Simulation summary

Compound; Space group; System; Method; Remark; Result
orthorhombic Pca2_1 HfO2 with Y and Si on 6.25% and 3.12% of the cation sites and compensating V_O on 1.56% of the O sites; -; fully relaxed, single Hf29Y2SiO63 SQS; GGA-PBEsol; not checked against measurements; "isotropic aggregate bulk modulus, (KV + KR)/2 201 GPa; shear modulus G (VRH) 95 GPa"
amorphous Si3N4 with 4.3 NH2 and 4.3 NH per nm²; -; "reaction APTES → C9H22NO3Si* + H* (by N-H scission, opening one of the surface's Si-N bonds; APTES = (3-aminopropyl)triethoxysilane), 1.16 nm² cell"; optB88-vdW//r2SCAN+rVV10; "not checked against measurements; its edge-sharing tetrahedra may be unusually reactive; one patch of a glass that a learned potential made; the slab has a lower form"; adsorbed-product state energy with respect to the isolated reactants (with annealing of the surface) -1.39 eV
rock salt GaN with Mg on 2.08% of the cation sites and O on 2.08% of the anion sites; -; stress-free, one quasi-random Ga47MgN47O cell; r2SCAN meta-GGA; not checked against measurements; unit-cell dimension a 4.220 Å
the aqueous conversion of [Ce(H2PO4)(H2O)7]²⁺ (square antiprismatic, doublet, ligand bound by 1 phosphoryl O, protonated at phosphoryl O ×2) to [Ce(H2PO4)(H2O)8]²⁺ (capped square antiprismatic, doublet, ligand bound by 1 phosphoryl O, protonated at phosphoryl O ×2); -; "balanced by liquid water; ligand, in any protonation state: phosphate"; r2SCAN-D4/SMD//B3LYP-D4 with no outer waters; "not checked against measurements; Ce's f orbital was held fixed, which can move it by several kJ/mol"; standard Gibbs energy change at 25 °C 2.3 kJ mol⁻¹
amorphous SiO2 with 4.1×10¹⁴ OH/cm²; -; reaction O-H* + SiH3(NSi2H6) → O-SiH2(NSi2H6)* + H2 (first ligand exchange), surface cell area 1.45 nm²; ωB97M-V//r2SCAN+rVV10; "not checked against measurements; one patch of a glass that a learned potential made"; "reactant adsorption energy (negative if bound) -0.78 eV; E_rxn (separated products vs. separated reactants) -1.37 eV; E_rxn at the most stable site found (separated products vs. separated reactants) -1.61 eV; E(adsorbed products) − E(separated reactants), before desorption -1.43 eV; E_des of the gaseous product 0.06 eV"
Co_W with an adjacent S vacancy in freestanding single-layer 2H-WS2; -; -; dielectric-dependent range-separated hybrid r2SCAN; such values missed their lab check; "charge-state transition level (+1/0) referenced to the VBM 0.71 eV; charge-state transition level (+1/0) under the CBM 2.22 eV; ε(+1/0) − E_vac -5.73 eV; charge-state transition level (0/-1) referenced to the VBM 1.79 eV; charge-state transition level (0/-1) under the CBM 1.14 eV; ε(0/-1) − E_vac -4.64 eV"
the gas-phase dissociative ionization e⁻ + GaMe2(SMe) → GaMe(SMe)⁺ + CH3 + 2 e⁻; -; -; ωB97M-V//ωB97X-D3(BJ); not checked against measurements; thermochemical threshold at 0 K 9.56 eV
production of OH⁻ plus ZnCl by dissociative attachment of a free electron to vapor-phase ZnCl(OH); -; -; r2SCAN-D4//ωB97X-D3(BJ); not checked against measurements; thermochemical threshold at 0 K 2.41 eV
elementary step CoCl2* + SiH3* → CoCl* + SiH3Cl* on Co/Si-terminated CoSi(100); -; -; optB88-vdW//rev-vdW-DF2; this method puts whole depositions too far uphill; ΔE of reaction with adsorbates at infinite separation 0.41 eV
carbon dangling bond with three silicon back bonds near the interface between SiO2 and the polar surfaces of 4H-SiC; -; 4H-SiC(000-1) C-face/SiO2, interface no. 2, 1.0 Å on the semiconductor side; HISS; "one site in one model; shallow levels aren't counted"; "q(EF = E_VBM), 4H-SiC 0.00 e; thermodynamically stable charge state with the Fermi level at the 4H-SiC CBM -1 e"
HfO2; P42/nmc; N on O's site; DD-RSH-CAM; "a further charge may be stable; this method missed its lab check"; "most positive stable charge state 5 e; minimum stable charge state -1 e"
Kr–Ru pair (neutral atoms, isolated); -; lowest-lying state found, classical elastic scattering, repulsive part of the interaction, vs. relative kinetic energy; scalar-relativistic CCSD(T); "not checked against measurements; less sure, as one determinant describes the pair poorly"; "momentum-transfer cross section at 100 eV 4.69 Å²; momentum-transfer cross section at 300 eV 3.01 Å²; momentum-transfer cross section at 1000 eV 1.65 Å²; momentum-transfer cross section at 3000 eV 0.858 Å²"
C; #227; [210] tensile deformation with full transverse and shear relaxation; RPBE; -; "true stress σ at a tensile strain of 1% 10.4 GPa; true stress σ at a tensile strain of 2.5% 25.2 GPa; true stress σ at a tensile strain of 5% 47.3 GPa; true stress σ at a tensile strain of 7.5% 66.4 GPa; true stress σ at a tensile strain of 10% 82.3 GPa; true stress σ at a tensile strain of 12.5% 95.2 GPa"
V_N defect in the TaN(001)–m-HfO2(001)–TaN(001) sandwich; -; at interface 1 in the electrode's terminating plane, bound to 5 Ta, defect density 7.5×10¹³ per cm²; GGA-PBEsol; "one site in one model; not checked against measurements"; ΔEf at the gate-electrode Fermi level, N2 molecules as reference 3.06 eV
amorphous form of InGaZnO4; -; "In atom (bonded to 5 O; 3.18 Å from the defect) at an O vacancy holding one H (charge -1; as H on metal; the missing O was bonded to 1 In, 1 Ga and 1 Zn; nearest metals In at 1.8 Å, Zn at 1.9 Å, Ga at 2.1 Å, In at 2.7 Å and In at 3.5 Å)"; LAK on r2SCAN geometries; "such values missed their lab check, which had only other elements; a learned potential made the glass; it may ionize in a larger cell; metals trap two of the electrons, and in HSE06 such forms are almost never as stable as charge +1"; C_Q(¹¹⁵In) -153 MHz
bare RuAl(110); -; "C atom (in C2H5Zn; bonded to 3 H and C) of reacted ZnEt2 (split into C2H5Zn (on Ru) and C2H5 (on Ru)), coverage 1.00 per nm²"; r2SCAN ΔSCF on r2SCAN+rVV10 geometries; "its lab check passed, but had no case like this; other products may be lower; a charge-transfer final state, so the main line may lie higher"; Fermi-referenced C 1s XPS binding energy calibrated to a single measured peak 284.38 eV